DFT results

- NaCoSiO4 (space group Pnma): PBE+U total magnetic moment per atom 0.0 Bohr magnetons per atom
- AgNbS3 (space group R3, rhombohedral), ordering with R3 symmetry, 50% of pairs unlike: r²SCAN calculated E_g 0.4 eV